Calculated properties

formula; symmetry; method; atomic volume [Å³ per atom]
CdHgZn2S4 (cadmium mercury zinc sulfide); #121; MACE-MPA-0 (machine-learned potential); 23